DFT results

At the r2SCAN on HSE06 geometries level, the vacancy in diamond (C) (charge -1, spin 3/2, about Td symmetry, nucleus: C with 4 C at 1.50 to 1.55 Å, 1.5 Å from the atom with the most spin, mean of 12 alike) (remark: in a test radical the isotropic part was over 25% off the all-electron value) shows an A_iso(¹³C) of -6.03 MHz and a dipolar ¹³C hyperfine coupling constant T (A∥ = a_iso + 2T) of 0.77 MHz. At the r2SCAN level, polar orthorhombic (Pca21) Hf₀.₅Zr₀.₅O₂ with Y on 6.25% of the cation sites and compensating vacancies on 1.56% of the O sites ((111) epitaxial film, -3% biaxial strain, alloy modeled by one Hf₁₅Zr₁₅Y₂O₆₃ SQS) (remark: not checked against measurements) shows an a of 5.202 Å, a cell parameter b of 5.022 Å and a lattice constant c of 5.077 Å. At the scalar-relativistic r2SCAN level, a free pair of neutral neon and platinum atoms (lowest-energy electronic state found) shows a highest occupied molecular orbital energy at a separation of 0.25 Å of -5.79 eV, a highest occupied molecular orbital energy at a separation of 0.3 Å of -7.32 eV, a highest occupied molecular orbital energy at a separation of 0.35 Å of -7.30 eV, a highest occupied molecular orbital energy at a separation of 0.4 Å of -7.19 eV, a highest occupied molecular orbital energy at a separation of 0.45 Å of -6.90 eV and a highest occupied molecular orbital energy at a separation of 0.5 Å of -6.40 eV. At the transition-state theory on r2SCAN+rVV10 level, the reaction Mo(NMe2)4 → C8H23MoN4* + H* (by C-H scission; Mo(NMe2)4 = tetrakis(dimethylamido)molybdenum) at a full inhibitor layer of butanethiol (bound by BuSH → C4H9* + S* + ½ H2; 2.7 per nm²), less one molecule per cell, on bare W(110) (1.48 nm² cell, gas at 10 Pa) (remark: not checked against measurements; an unconfirmed saddle; with estimated vibrations) shows an activation energy for reaction out of the adsorbed state from the Arrhenius equation at 250 °C of 0.58 eV, a base-10 logarithm of the Arrhenius A factor for reaction from the adsorbed precursor state in s⁻¹ at 250 °C of 8.6, a log10(k/s⁻¹) from the adsorbed state at 250 °C of 3.0, a common logarithm of the rate coefficient for the reverse process (per second) at 250 °C of 3.0 and a base-10 logarithm of the reactive sticking coefficient, 250 °C of -5.4. According to PBE0-D3(BJ)//ωB97X-D3(BJ), dissociative electron attachment to gas-phase MoClI yielding MoCl⁻ + I (remark: not checked against measurements; a ground state's spin is unsure) has a thermochemical threshold at 0 K of 1.52 eV. At the r2SCAN+rVV10 level, the reaction Si-H* + SnCl4 → Si-SnCl3* + HCl on H/Si(110) (1 H on each first-layer Si) (simulation cell cross-section 1.25 nm²) shows a d_TS(H–Cl) of the bond formed in the reaction of 1.72 Å, a d_TS(Sn–Si) of the bond formed in the reaction of 2.81 Å, a d_TS(Si–H) of the bond cleaved in the reaction of 1.79 Å and a lower bound on the saddle-point imaginary frequency of 922 cm^-1. At the r2SCAN level, KCu₄As₂ (potassium copper arsenide) in R3̄m (r²SCAN geometry) shows a ballistic-limit conductance per cross-sectional area, current crossing the (0001) plane of 0.0298 ×10¹⁵ S/m², a ballistic-limit conductance per cross-sectional area, current crossing the (101̄0) plane of 0.463 ×10¹⁵ S/m², a ballistic-limit conductance per cross-sectional area, current crossing the (112̄0) plane of 0.439 ×10¹⁵ S/m² and a ballistic-limit conductance per cross-sectional area, current crossing the (101̄1) plane of 0.458 ×10¹⁵ S/m². At the PBEsol ΔSCF on r2SCAN geometries level, As on Si's site next to N on C's site in 4H-SiC in P63mc (4H polytype, charge 0, on the Si site with 4 C at 1.88 to 1.89 Å and the C site with 4 Si at 1.88 to 1.90 Å, atom: As with 3 C at 1.96 to 1.98 Å, part of the defect) (remark: such values missed their lab check) shows an As 3d core-level binding energy shift relative to substitutional As on the Si site in charge state +1 of -1.99 eV.